DFT results

Within transition-state theory on r2SCAN+rVV10, Si2H6 adsorbed on amorphous SiO2 with 4.1 OH/nm² (1.45 nm² cell) (remark: not checked against measurements; one patch of a glass that a learned potential made; the slab has a lower form) is found to have an Arrhenius activation energy for molecular desorption (250 °C) of 0.39 eV, a log10 of the prefactor of molecular desorption in s⁻¹ at 250 °C of 15.4, a lg(k_des/s⁻¹), molecular desorption, T = 150 °C of 10.7, a lg(k_des/s⁻¹), molecular desorption, T = 250 °C of 11.6, a lg(k_des/s⁻¹), molecular desorption, T = 350 °C of 12.2 and a lg(k_des/s⁻¹), molecular desorption, T = 450 °C of 12.6.